formula  symmetry  theory  calculated band gap [eV]  experimental value
aluminum phosphate (AlPO₄)  P3₂, #145  DD-RSH-CAM  10.5  AlPO4 (phase not stated): optical gap = 8.1 eV